According to PBE, CeCu2Ge2 in I4/mmm (+2.25% biaxial strain in the (001) plane) has a net magnetization of 0.12 μB per atom.